Simulation summary

At the HSE06 + Boltzmann transport with a constant mean free path level, HfCo3B2 (hafnium cobalt boride) (#191) (crystal structure from r2SCAN) (remark: the same calculation in r2SCAN missed its lab check; the lattice has imaginary phonons at 295 K in one or more functionals; so anisotropic that a polycrystal's value can lie far from the mean) shows an ordinary Hall effect (OHE) coefficient in a weak a-axis magnetic field at 295 K (negative for electrons) of -0.009 ×10⁻¹⁰ m³/C, an initial slope dρ_H/dB of the ordinary Hall resistivity at 295 K for B ∥ c (negative if electron-like) of 2.51 ×10⁻¹⁰ m³/C and an ordinary RH at 295 K (low-field limit, directional average, negative if electron-like) of 0.829 ×10⁻¹⁰ m³/C.

At the r2SCAN + SOC + Boltzmann transport with a constant relaxation time level, SrPtIn (Pnma) (r2SCAN structure, axes b < a < c) (remark: the same calculation in r2SCAN missed its lab check on Hall coefficients for a constant mean free path; so anisotropic that a polycrystal's value can lie far from the mean) shows an ordinary Hall effect (OHE) coefficient in a weak a-axis magnetic field at 295 K (negative for electrons) of 5.88 ×10⁻¹⁰ m³/C, a low-field Hall coefficient R0 for H ∥ b at T = 295 K of -2.52 ×10⁻¹⁰ m³/C, an initial slope dρ_H/dB of the ordinary Hall resistivity at 295 K for B ∥ c (negative if electron-like) of 3.27 ×10⁻¹⁰ m³/C and an ordinary RH at 295 K (low-field limit, directional average, negative if electron-like) of 2.21 ×10⁻¹⁰ m³/C.